{"compound": "zinc blende SiGe", "space_group": "F-43m", "system": "Hg incorporated on the Si sublattice (Hg_Si), ordered alloy, q = 0, S = 1, ~C_3v", "method": "r²SCAN on HSE06 geometries", "remark": "the ground state is unsure", "spin population summed over all Ge atoms [electrons]": 1.20, "spin population summed over all Hg atoms [electrons]": 0.20, "spin population summed over all Si atoms [electrons]": 0.59}
{"compound": "interstitial iridium impurity in amorphous hydrogenated silicon-rich nitride (SiN:H, 13% H)", "system": "averaged over the lowest-energy site in each cell", "method": "r²SCAN+rVV10 on r²SCAN geometries", "remark": "not checked against measurements; the glass is a bond-switching model; an electronic state is unsure", "charge-state transition level (0/+) referenced to the VBM [eV]": 0.70, "acceptor ionization energy (-/0) [eV]": 1.05}
{"compound": "amorphous SiO2 with 4.1 Si-CH3 per nm²", "system": "one impact of a neutral 25 eV Ar atom, incident along the normal, on a line that passes 1.54 Å from O 3.2 Å below the top and 1.40 Å from O 5.8 Å below the top, slab at 0 K, depths below the host's highest atom, negative above it", "method": "r²SCAN molecular dynamics", "remark": "one trajectory, not a mean; a learned potential made the glass", "depth of the impinging particle after 1.2 fs of simulation time [Å]": -2.29, "depth of the impinging particle after 7.1 fs of simulation time [Å]": -1.64, "depth of the impinging particle after 13 fs of simulation time [Å]": -0.99, "depth of the impinging particle after 18.9 fs of simulation time [Å]": -0.34, "depth of the impinging particle after 24.8 fs of simulation time [Å]": 0.31, "depth of the impinging particle after 30.7 fs of simulation time [Å]": 0.95}
{"compound": "clean adatom/rest-atom reconstructed Si(111)-(2×2) after uptake of 3.9 HF/nm²", "system": "reaction HF(g) → HF(surface, split or whole), 1.53 nm² supercell", "method": "RPBE//r²SCAN+rVV10", "remark": "r2SCAN+rVV10 missed its lab check on metals; a rebuilt layer, which a real surface needn't reach", "coverage-averaged reaction energy, 0 → this coverage [eV]": -2.36, "interval-averaged reaction energy (coverage from 2.0/nm² to the current coverage) [eV]": -2.00}